Crystal & Symmetry & Case & Functional & Remark & Result \\
\hline
BaHfSb2O8 & P-3m1 & - & optPBE-vdW & - & directionally averaged hole effective mass (harmonic mean) 2.850 m₀ \\
tetragonal CdBeSiO$_{4}$ & I$\bar{4}$, #82 & on the lattice of BeCdGeO4 & HSE & doubtful & directionally averaged hole effective mass (harmonic mean) 1.885 m₀ \\
tetragonal ZrBi$_{2}$Ag$_{2}$O$_{4}$Se$_{2}$ & I4/mmm, #139 & -0.75% biaxial strain in the (001) plane & GGA-PBEsol & - & directionally averaged hole effective mass (harmonic mean) 0.513 m₀; median optical transition energy E$_{med}$ 3.902 eV; energy difference ΔE with respect to the unstrained lattice 1.711 meV per atom; half-trace of the in-plane stress tensor (compression negative) -2.069 GPa \\
monoclinic CBr$_{3}$F$_{3}$Ge & C2/m, #12 & at 4 GPa & optB88-vdW & - & directionally averaged hole effective mass (harmonic mean) 1.516 m₀ \\